{"formula": "CsNiPb4", "sg": "I4/mcm", "xc": "a learned potential, on a structure that the potential relaxed and DFT didn't", "mean atomic volume of the structure optimised with a machine-learned potential and not with DFT [Å3/atom]": 32.14, "MLIP formation energy (MLIP-relaxed structure, no DFT relaxation) [eV per atom]": -0.083, "MLIP energy above competing phases (MLIP-relaxed structure, no DFT relaxation) [meV/atom]": 45}
{"formula": "LiTi3N4", "sg": "Cmmm", "case": "spin-orbit: if heavy", "xc": "r2SCAN meta-GGA", "r2SCAN square-wire resistivity ρ (w = 8 nm, T = 300 K, any SOC correction included) [uOhm cm]": 33.1}
{"formula": "BiInGe2Te6", "sg": "R3", "case": "temperature: 300", "xc": "Boltzmann equation in r2SCAN+rVV10", "κl,avg (300 K, phonon BTE, r2SCAN) [W/(m K)]": 1.53, "r2SCAN BTE phonon thermal conductivity κph in the direction of poorest heat conduction at 300 K [W/(m K)]": 0.62, "lattice thermal conductivity anisotropy ratio κ_max/κ_min at 300 K (BTE, r2SCAN)": 3.22, "average relative linewidth ⟨Γ/ω⟩ at 300 K from the r2SCAN phonon Boltzmann equation [%]": 2.34, "off-diagonal share of the lattice thermal conductivity at 300 K from r2SCAN Boltzmann transport [%]": 5.85}
{"formula": "AgCu2TaTe4", "sg": "P-42m", "case": "temperature: 300, mass of: Ag, mass: 197.0", "xc": "Boltzmann equation in r2SCAN, with Ag's mass set to 197", "share of κ_lat due to interband phonon tunnelling at 300 K (r2SCAN, Boltzmann equation, mass substitution on one element) [%]": 1.46, "Γ_4ph/Γ_total of heat-carrying phonons at 300 K (r2SCAN, BTE, mass of one element changed) [%]": 9.6, "mean free path Λ50 at which the normalized cumulative κ_lat reaches 0.5 (r²SCAN BTE, one element's mass modified, T = 300 K) [nm]": 105.2, "lattice thermal conductivity along the a axis at 300 K from the Boltzmann transport equation in r2SCAN with the atomic mass of one element changed [W/(m K)]": 3.08, "b-direction κph at 300 K from the Peierls–Boltzmann equation at the r²SCAN level, with one element assigned a different atomic mass [W/(m K)]": 3.08, "phonon thermal conductivity in the c direction at 300 K from the BTE with r2SCAN force constants and one element assigned a different mass [W/(m K)]": 2.26}
{"formula": "Mg3MoO6", "sg": "R3", "xc": "r2SCAN meta-GGA", "magnetic moment [μ_B/atom]": 0.00}
{"formula": "ScIrSb", "sg": "F-43m", "xc": "r2SCAN meta-GGA", "bulk modulus B0 [GPa]": 136}
{"formula": "Ba3Al2Sb4", "sg": "C2/m", "xc": "HSE06 hybrid DFT", "calculated band gap Eg [eV]": 0.65}
{"formula": "PdO2", "sg": "Pa-3", "case": "(211) surface plane", "xc": "r2SCAN+rVV10", "surface energy σ [J/m²]": 1.73}
{"formula": "AgCl", "sg": "P4/nmm", "xc": "r2SCAN+rVV10", "magnetic moment [μ_B/atom]": 0.00}
{"formula": "Cu6HfTaTe7I", "sg": "R3m", "case": "temperature: 300, bands: hse06, carriers: electrons, doping: 19", "xc": "derived from AMSET without the carriers' screening of phonons (r2SCAN's bands fitted to HSE06's, with spin-orbit coupling), and from the phonons' Boltzmann equation (r2SCAN+rVV10)", "peak n-type ZT at 300 K with the calculated lattice thermal conductivity": 0.30}
{"formula": "sillenite PbBi12O20", "case": "wavelength: 248, thickness: 2000, diameter: 50, bias: 3, gap: HSE06, bands: semilocal", "xc": "HSE06, with r2SCAN's spin-orbit correction", "calculated bandgap of the photodiode absorber [eV]": 3.21}
{"formula": "NiGe2", "sg": "Fm-3m", "case": "spin-orbit: if heavy", "xc": "anisotropic Eliashberg theory in r2SCAN", "superconducting transition temperature from anisotropic Eliashberg theory in r2SCAN, including any correction for spin-orbit coupling [K]": 0.4}